Calculated properties

| Crystal | Case | Theory | Remark | Zn 2p3/2 binding energy shift relative to the substrate peak [eV] | Zn 2p3/2 CLS in the initial-state approximation, relative to the substrate peak [eV] | ΔBE_final(Zn 2p3/2) vs. substrate peak [eV] |
|---|---|---|---|---|---|---|
| fluorinated wurtzite ZnO(10-10), with 11.9 F per nm² | surface Zn atom (bonded to O and 2 F, and to 2 F of the adsorbate; 2.7 Å below the adsorbate-free surface's top heavy atom) beside reacted NF3 (split into NO (with O from the slab, with no bond to the surface) and 3 × F (on Zn)), coverage 0.75 per nm² | r2SCAN ΔSCF on r2SCAN+rVV10 geometries | its lab check passed, but had no case like this; the surface is metastable, as it has a lower form; other products may be lower | 0.86 | 0.09 | 0.77 |